DFT results

a-InGaZnO4 (cooling rate 270 K/ps), In atom (bonded to 6 O; 3.98 Å from the defect) at an O vacancy holding two H (charge +2; as one H on metal and a hydroxyl; the missing O was bonded to 2 In and 2 Zn; nearest metals Zn at 1.7 Å, Zn at 1.9 Å, In at 2.9 Å, In at 3.4 Å and Ga at 3.5 Å); LAK on r²SCAN geometries (remark: such values missed their lab check, which had only other elements; a learned potential made the glass; includes a lasting rearrangement of the glass); quadrupole coupling constant C_Q of ¹¹⁵In: 264 MHz